r²SCAN+rVV10 run on cobalt monoboride (space group Pnma) finished: energy of formation = -0.30 eV per atom
the study of a defect (r²SCAN+rVV10, against HSE06's band edges, with one trapped carrier's self-interaction removed) run on Mg3ZnTe4 (space group P-43m), magnesium-site lithium (Li_Mg) finished: defect's formation energy in mid-gap, under the growth that favours it = 0.17 eV